DFT results

With r²SCAN, we obtain for the lithium indium germanide Li2In3Ge3 [Imm2] a net magnetic moment μ of 0.00 Bohr magnetons per atom. With r²SCAN, we obtain for thorium silicate [I4_1/a] an elastic shear modulus of 72 GPa and an elastic modulus of 192 GPa.